When a Ga atom (bonded to 4 O; to 5 O without the defect; 3.77 Å from the defect) at an O vacancy holding one H (charge -1; as H on metal; the missing O was bonded to 1 In and 3 Zn; nearest metals In at 1.4 Å, Zn at 2.2 Å, Zn at 2.4 Å, Zn at 3.0 Å and In at 3.2 Å) in amorphous InGaZnO4 is calculated with LAK on r²SCAN geometries (remark: such values missed their lab check; a learned potential made the glass; metals trap two of the electrons, and in HSE06 such forms are almost never as stable as charge +1; includes a lasting rearrangement of the glass), the quadrupole coupling C_Q of ⁷¹Ga is 27.8 MHz.
When Ti(N(CH3)2)2(NH3)Cl adsorbed on N/Ti-terminated TiN(100) is calculated with r²SCAN+rVV10//rev-vdW-DF2 (remark: the same calculation in rev-vdW-DF2 missed its lab check), the formation energy (against Ti(s), CH4(g), NH3(g), HCl(g) and H2(g)) is -1.81 eV.
We ran r2SCAN on Bi_Ti in rutile TiO2 and found that its Bader charge of the Bi atom (defect charge +1) is 2.74 e and its Bader charge of the Bi atom (defect charge -1) is 2.12 e.
We ran a collision-limit estimate on PBE0-D3(BJ) on the gas-phase reaction HfHCl3 → HfHCl2 + Cl (remark: not checked against measurements) and found that its log10 of an upper bound on the high-pressure rate constant in s⁻¹ (200 °C) is -39.8, its log10 of an upper bound on the high-pressure rate constant in s⁻¹ (300 °C) is -29.8 and its log10 of an upper bound on the high-pressure rate constant in s⁻¹ (400 °C) is -22.8.
We ran ωB97M-V//ωB97X-D3(BJ) on the gas-phase dissociation GaMeCl⁺ → GaCl⁺ + CH3 (remark: not checked against measurements) and found that its dissociation energy at 0 K is 3.77 eV.
We ran PBEsol on rescaled r²SCAN geometries on Ru (space group P63/mmc) (remark: not checked against measurements) and found that its bulk ballistic conductance per area at 300 K (along [2-1-10]) is 1.47 ×10¹⁵ S/m².
We ran r²SCAN+rVV10 on aniline adsorbed on amorphous WO3, OH coverage 4.1 nm⁻² (native WOx model) (supercell area of 1.46 nm²) (remark: one patch of a glass that a learned potential made) and found that its shortest distance from the molecule's N to the surface's H is 1.61 Å, its shortest distance from the molecule's H to the surface's O is 2.29 Å and its net Bader charge of the adsorbed molecule is 0.14 e.
When the aqueous conversion of [NbO(C2H3O2)(OH)2(H2O)] (distorted octahedral, singlet, ligand bound by 2 carboxyl O) to [NbO(C2H3O2)(OH)2] (square pyramidal, singlet, ligand bound by 2 carboxyl O) (balanced by liquid water; ligand, in any protonation state: acetate) is calculated with LC-ωPBE-D3(BJ)/SMD//B3LYP-D4 with no outer waters (remark: not checked against measurements), the standard Gibbs energy change at 25 °C is 8.1 kJ/mol.
We ran r²SCAN on r²SCAN+rVV10 geometries on one Ar atom in SiO2 glass of ordinary density modelled by the bond-switching method (at the minimum-energy site of one simulation cell, centre 3.12 Å from the closest atom of the guest-free glass, closest contact Ar···O = 3.16 Å) (remark: not checked against measurements; the glass is a bond-switching model) and found that its solution energy (from the free gas, negative if bound) is -0.04 eV.
We ran PBE0-D3(BJ)/SMD//B3LYP-D4 with no outer waters on the aqueous conversion of [Fe(C2H7NO)(H2O)4]²⁺ (octahedral, quintet, ligand bound by 1 alcohol OH and 1 amine N, protonated at coordinated alcohol O) to [Fe(C2H7NO)(H2O)5]²⁺ (octahedral, quintet, ligand bound by 1 amine N, protonated at alcohol O) (balanced by liquid water; ligand, in any protonation state: ethanolamine) (remark: not checked against measurements) and found that its standard Gibbs energy change at 25 °C is 13.0 kJ/mol.
When NH2 overlayer on HfN(100) with both Hf and N exposed (A = 1.03 nm²) is calculated with optB88-vdW//rev-vdW-DF2 (remark: not checked against measurements; the surface itself rearranges; the program warned about an electronic state), the mean formation energy per adsorbate (12.7 per nm², against NH3(g) and H2(g)) is -1.02 eV, the mean formation energy per adsorbate (13.6 per nm², against NH3(g) and H2(g)) is -0.83 eV and the mean formation energy per adsorbate (14.6 per nm², against NH3(g) and H2(g)) is -0.63 eV.
We ran ωB97M-V/C-PCM//B3LYP-D4 on the aqueous cleavage of the Ge-Si bond of Ge(SiH3)(OH)2-SiH3 (a cluster model of SiGe) by NH2O⁻ (3 further explicit waters, etchant at 1 mol/L, associative path) (remark: this method missed its lab check; the change with temperature is unreliable; ωB97M-V's barriers for Ge and SiGe are far above those from measured etch rates) and found that its log10 of the Eyring rate per bond in s⁻¹ (80 °C, 1 mol/L of etchant) is 1.3.
We ran HSE06-D3(BJ)//r²SCAN+rVV10 on the reaction N-H* + MoO2(acac)2 → N-MoO2(acac)* + Hacac (MoO2(acac)2 = bis(acetylacetonato)dioxomolybdenum) on AlN(0001) with every outermost Al atom capped, 75% by NH2 and 25% by NH3 (supercell area of 1.00 nm²) (remark: r2SCAN+rVV10 missed its lab check on barriers; a higher saddle may lie on the way; an unconfirmed saddle; crowded by its periodic images; the polar slab has an unscreened field) and found that its activation barrier (from the adsorbed state) is 1.71 eV.
We ran ωB97M-V/SMD//B3LYP-D4 with no outer waters on aqueous [VO2(C2H4O2)(H2O)3]⁺ (distorted octahedral, singlet, ligand bound by 1 carboxyl O, protonated at carboxyl O; ligand, in any protonation state: acetate) and found that its HOMO energy is -10.863 eV, its LUMO energy (may be a diffuse state) is -0.589 eV, its continuum solvation energy is -347.7 kJ/mol and its dipole moment (about the center of mass) is 11.77 D.
When delta-Ni2Si (geometry optimized at the r²SCAN level, axis convention b < a < c) is calculated with LAK, the mean Fermi velocity is 4.52 ×10⁵ m/s.
When a V_O-F_O pair in monoclinic HfO2 (space group P2_1/c, monoclinic) (O sites with 3 Hf ligands, mean bond length 2.08 Å, and 3 Hf ligands, mean bond length 2.08 Å, net spin moment 1 μB when the charge is +2 and 0 μB when it is +1, metastable geometry at charge +1) is calculated with r2SCAN (remark: the pair isn't bound at some charges; such barriers missed their lab check, and real ones can be far lower), the classical capture barrier from the configuration-coordinate curves (electron capture at charge +2) is 0.07 eV and the Marcus capture barrier (electron capture at charge +2) is 0.04 eV.
When a surface In atom (bonded to 3 P, and to F of the adsorbate; 0.3 Å below the adsorbate-free surface's top heavy atom) beside reacted XeF2 (split into Xe (with no bond to the surface), F (on P) and F (on In)) on bare InP(110) (coverage 0.68 per nm²) is calculated with PBEsol ΔSCF on r²SCAN+rVV10 geometries (remark: its lab check passed, but had no case like this; other products may be lower), the core-level In 3d5/2 binding-energy shift (relative to the substrate's own line) is -0.18 eV.
When a free pair of neutral magnesium and barium atoms (lowest-lying state found, measured from the free-atom dissociation limit) is calculated with scalar-relativistic MP2 (remark: not checked against measurements), the interaction energy (2 Å apart) is 6.578 eV, the interaction energy (2.2 Å apart) is 4.312 eV, the interaction energy (2.4 Å apart) is 3.044 eV, the interaction energy (2.6 Å apart) is 2.099 eV, the interaction energy (2.8 Å apart) is 1.470 eV and the interaction energy (3 Å apart) is 0.907 eV.
We ran ωB97X-D3(BJ) on gaseous AlMe2(NEtMe)⁺ (doublet, cation of: (ethylmethylamido)dimethylaluminium) and found that its zero-point energy is 4.925 eV.
We ran ωB97M-V//ωB97X-D3(BJ) on gaseous NCl2Br (name: bromodichloroamine) (remark: not checked against measurements; spin-contaminated) and found that its anion vertical detachment energy (the anion is much stretched) is 3.32 eV.
We ran harmonic transition-state theory on r²SCAN+rVV10//rev-vdW-DF2 on dissociation of adsorbed SiF3 into SiF2* and F* on Si-terminated t-WSi2(112) (tetragonal) (remark: the same calculation in rev-vdW-DF2 missed its lab check on barriers; the saddle has no imaginary mode on a rigid slab) and found that its log10 of the forward rate constant in s⁻¹ (200 °C) is 8.0, its log10 of the forward rate constant in s⁻¹ (300 °C) is 8.7, its log10 of the forward rate constant in s⁻¹ (400 °C) is 9.2 and its log10 of the backward rate constant in s⁻¹ (300 °C, per site at unit coverages) is 7.7.
When an O atom (bonded to 4 Zn; 2.94 Å from the defect) at an O vacancy (charge +2; the missing O was bonded to 1 In and 3 Zn; nearest metals Zn at 1.9 Å, In at 2.6 Å, Zn at 2.7 Å, Zn at 2.7 Å and Zn at 3.1 Å) in a-InZnO (In:Zn = 1:3) is calculated with LAK on r²SCAN geometries (remark: such values missed their lab check; a learned potential made the glass), the quadrupole coupling C_Q of ¹⁷O is -1.97 MHz.
We ran transition-state theory on ωB97M-V//r²SCAN+rVV10 on the reaction N-H* + AsH3 → N-AsH2* + H2 on amorphous Si3N4 with 4.3 NH2 and 4.3 NH per nm² (1.16 nm² cell, gas at 10 Pa) (remark: r2SCAN+rVV10 missed its lab check on sticking probabilities; its edge-sharing tetrahedra may be unusually reactive; one patch of a glass that a learned potential made; the saddle covers only part of the step; the slab has a lower form) and found that its log10 of the net rate per site in s⁻¹, ignoring competing reactions (150 °C) is -24.6, its log10 of the net rate per site in s⁻¹, ignoring competing reactions (250 °C) is -19.8, its log10 of the net rate per site in s⁻¹, ignoring competing reactions (350 °C) is -16.6 and its log10 of the net rate per site in s⁻¹, ignoring competing reactions (450 °C) is -14.2.
When substitutional Ir on the W site in amorphous W36Si14N50 (site average) is calculated with r2SCAN (remark: not checked against measurements; a learned potential made the glass; the glass settled further at some sites), the substitution energy (against bulk Ir and bulk W) is 0.22 eV.